Calculations on thermal ALD of Ni2Si on Ni-terminated δ-Ni2Si(100) (axes b < a < c) from NiCp2, then SiH2Cl2 (doses: 10 Pa for 2 s then 100 Pa for 10 s, with 5 s purges) with a mean-field microkinetic model on rev-vdW-DF2 (worse than guessing on published processes) (remark: this model missed its lab check; the model has no sink for the precursor's carbon, so any that stays limits growth; some by-products' volatility is assumed; self-limited growth, off the film's composition, with solid SiC favoured) yield a net Ni growth per cycle at 200 °C of 0.74 atoms/nm², a net Si growth per cycle at 200 °C of 1.3 atoms/nm², a net Ni growth per cycle at 300 °C of 0.69 atoms/nm² and a net Si growth per cycle at 300 °C of 1.3 atoms/nm².
With a mean-field microkinetic model on r2SCAN+rVV10//rev-vdW-DF2 (worse than guessing on published processes), we obtain for thermal ALD of NiSi on Ni/Si-terminated NiSi(111) from NiCp(NO), then Si2Cl6, then H2 (doses: 10 Pa for 2 s then 100 Pa for 10 s then 100 Pa for 10 s, with 5 s purges) (remark: this model missed its lab check; the model has no sink for the precursor's carbon, so any that stays limits growth; saturation is unsure, as dense layers rebuild the surface; self-limited growth, off the film's composition, with solid C favoured) a net Ni growth per cycle at 400 °C of 1.1 atoms/nm² and a net Si growth per cycle at 400 °C of 0.00 atoms/nm².
Calculations on thermal atomic layer deposition of NiSi2 from NiCl2 followed by SiH2I2 on the Si-terminated NiSi2(111) surface (doses: 10 Pa for 2 s then 100 Pa for 10 s, with 5 s purges) with a mean-field microkinetic model on rev-vdW-DF2 (worse than guessing on published processes) (remark: this model missed its lab check; growth from the precursor alone may be false; some by-products' volatility is assumed; saturation is unsure, as dense layers rebuild the surface; by-products leave only because the model's crowding weakens their binding; unlimited, CVD-like growth from an endless supply of gas, off the film's composition) yield a net Ni growth per cycle at 400 °C of 13 atoms/nm² and a net Si growth per cycle at 400 °C of 0.031 atoms/nm².